r2SCAN predicts that Ru2TaZr (space group Fm-3m, cubic) has a density of 11.96 g/cm³ and a states at Fermi level of 0.72 per eV per atom.
r2SCAN+U gives VLiO2F2 (space group P2_1, monoclinic) a density of 3.14 g/cm³ and an energy above competing phases of 24 meV/atom.
r2SCAN gives Al2SiO2N2 (space group Pm, monoclinic) a density of 3.02 g/cm³ and a cohesive energy of 6.11 eV/atom. As measured, Al2SiO2N2 (phase not stated) has a density of 3.1 g/cm³.
r2SCAN+rVV10 predicts that EuPbSe2 (space group R-3m, rhombohedral) has a density of 7.42 g/cm³, an energy above competing phases of 23 meV/atom and a cohesive energy of 4.21 eV/atom.
r2SCAN+U gives MnCrO2(OH)2 (space group Fdd2) a density of 4.46 g/cm³ and an energy above competing phases of 19 meV/atom.
r2SCAN+rVV10 predicts that ReK2F6 (space group P-3m1, trigonal) has a density of 4.84 g/cm³, an energy above competing phases of -54 meV/atom and a cohesive energy of 4.49 eV/atom.
PBE predicts that Ti2PS (space group P6_3/mmc, hexagonal) has a density of 4.30 g/cm³, a cohesive energy of 5.53 eV/atom and a states at Fermi level of 0.66 per eV per atom.
PBE predicts that Mo2WN2 (space group I4/mmm, tetragonal) has a density of 11.83 g/cm³, an energy above competing phases of 111 meV/atom, a cohesive energy of 6.52 eV/atom and a states at Fermi level of 0.62 per eV per atom.
r2SCAN predicts that Ca9Ag2Zn7 (space group P2/m) has a density of 3.35 g/cm³, a cohesive energy of 2.14 eV/atom and a states at Fermi level of 0.691 per eV per atom.
r2SCAN gives Ba2NiCoO5 (space group C2) a density of 5.81 g/cm³, an energy above competing phases of 105 meV/atom and a cohesive energy of 5.02 eV/atom.
PBE gives WRb2O4 (space group P2_1/m, monoclinic) a density of 3.43 g/cm³, an energy above competing phases of 25 meV/atom and a cohesive energy of 5.39 eV/atom.
PBE gives PbZrF6 (space group Cmcm) a density of 3.28 g/cm³, an energy above competing phases of 29 meV/atom and a cohesive energy of 5.24 eV/atom. Experimentally, PbZrF6 (Cmme) has a density of 5.9 g/cm³.
r2SCAN predicts that PtMgGd (space group P-62m, hexagonal) has a density of 9.65 g/cm³, a cohesive energy of 4.77 eV/atom and a states at Fermi level of 0.61 per eV per atom.
r2SCAN gives K3Fe2O4 (space group Fddd) a density of 3.45 g/cm³ and a cohesive energy of 4.16 eV/atom.
PBE gives Sn2Mn (space group I4/mcm, tetragonal) a density of 8.04 g/cm³, an energy above competing phases of 33 meV/atom, a cohesive energy of 3.38 eV/atom and a states at Fermi level of 0.60 per eV per atom.
r2SCAN+rVV10 gives RbAu2Br5Cl2 (space group C2/c) (no spin) a density of 5.26 g/cm³ and a cohesive energy of 2.50 eV/atom.